First-principles data

compound, system, theory, d_avg of the bonds involved in the stretching mode [Å]
"hydroxylated α-cristobalite SiO2(101) (single silanols, 4.9 OH/nm²)", "band of the O-H stretch of hydrogen-bonded OH bonded to Si (one mode per cell) at the reacting site before the step O-MoCl4* + SiH4 → O-MoHCl3* + SiH3Cl (earlier: MoCl5 binds at O-H and loses Cl as HCl), 1.6 nm² surface cell", rev-vdW-DF2, 0.981